With r²SCAN-L, we obtain for Mo6N (P-31m, #162) a density of states N(E) averaged over approximately E_F ± 0.2 eV of 0.894 states/eV per atom.
With r²SCAN, we obtain for Pt5Cu (P-62m, #189) a density of states N(E) averaged over approximately E_F ± 0.2 eV of 1.556 states/eV per atom, a Drude ħω_p (rms average over x, y and z) of 5.059 eV, a ħω_p,ab of 5.377 eV, a Drude plasma energy ħω_p along the c axis of 4.355 eV, a direction-averaged ρλ of 6.504 10⁻¹⁶ Ω m² and a ρλ perpendicular to the c-axis of 6.504 10⁻¹⁶ Ω m².